Computed values

crystal	symmetry	functional	remark	result
La2Ni2Ga	C2/c, monoclinic	r2SCAN+SOC	-	density of states within about 0.4 eV of the Fermi level 0.695 states/eV per atom
WS2	Pmn21	vdW-DF2	-	density of states within about 0.4 eV of the Fermi level 0.295 states/eV per atom
Cr2TiZr2N5	R3m, rhombohedral	DFT-PBEsol	not the ground state	density of states within about 0.4 eV of the Fermi level 0.339 states/eV per atom; spin polarisation near the Fermi level -15.70 %; largest spin moment on one atom 1.902 μB
SrCuAs	P-6m2, hexagonal	DFT (r2SCAN)	-	density of states within about 0.4 eV of the Fermi level 0.198 states/eV per atom; shear modulus (Hill average) 43.09 GPa; Young's modulus (Hill average) 105.6 GPa; elastic constant C11 147.9 GPa; elastic constant C12 42.22 GPa; elastic constant C13 24.95 GPa